Simulation summary

DFT (r2SCAN) run on Ru2AgGe (No. 1) finished: mean atomic volume = 15.0 Å³ per atom